{"formula": "Co2 Ga1 In1 Mn2 Ni2", "sg": "P-4m2, No. 115", "xc": "DFT-r2SCAN", "L* value": 78, "color coordinate a*": -1, "CIELAB b*": 12, "CIELAB chroma C*": 12}
{"formula": "Cu5 La1 Pd7", "sg": "Imm2, No. 44", "xc": "DFT-r2SCAN", "L* value": 79, "color coordinate a*": 1, "CIELAB b*": 2, "CIELAB chroma C*": 3}
{"formula": "Sb2 Y1", "sg": "Pnma, No. 62", "xc": "r2SCAN+rVV10", "L* value": 78, "color coordinate a*": -2, "CIELAB b*": -6, "CIELAB chroma C*": 6}
{"formula": "Pd3 Se2", "sg": "R32, No. 155", "xc": "DFT-r2SCAN", "L* value": 82, "color coordinate a*": -2, "CIELAB b*": 7, "CIELAB chroma C*": 7}
{"formula": "B2 Ir5 Mg3", "sg": "P4/mbm, No. 127", "xc": "DFT-r2SCAN", "L* value": 71, "color coordinate a*": 10, "CIELAB b*": -1, "CIELAB chroma C*": 10}
{"formula": "Ba2 Mo1 N3", "sg": "Cmce, No. 64", "xc": "DFT-r2SCAN", "L* value": 51, "color coordinate a*": 9, "CIELAB b*": -6, "CIELAB chroma C*": 11}
{"formula": "Ca2 Rh5 Si2 Ti1", "sg": "P4/mbm, No. 127", "xc": "DFT-r2SCAN", "L* value": 74, "color coordinate a*": 1, "CIELAB b*": 2, "CIELAB chroma C*": 2}
{"formula": "Ba3 Mg1 Se8 Y3", "sg": "R-3m, No. 166", "xc": "r2SCAN+rVV10", "L* value": 47, "color coordinate a*": -1, "CIELAB b*": -8, "CIELAB chroma C*": 8}
{"formula": "As2 Cd1 Eu1 Mg1", "sg": "P3m1, No. 156", "xc": "DFT-r2SCAN", "L* value": 64, "color coordinate a*": -1, "CIELAB b*": -8, "CIELAB chroma C*": 8}
{"formula": "Ga1 Ge4 Ir3 La2", "sg": "P-4m2, No. 115", "xc": "DFT-r2SCAN", "L* value": 73, "color coordinate a*": 5, "CIELAB b*": 3, "CIELAB chroma C*": 6}
{"formula": "Al8 Ru1", "sg": "I4/mmm, No. 139", "xc": "DFT-r2SCAN", "L* value": 86, "color coordinate a*": 1, "CIELAB b*": 2, "CIELAB chroma C*": 3}
{"formula": "Mg2 Ni21 P6", "sg": "Fm-3m, No. 225", "xc": "DFT-r2SCAN", "L* value": 76, "color coordinate a*": 7, "CIELAB b*": 5, "CIELAB chroma C*": 8}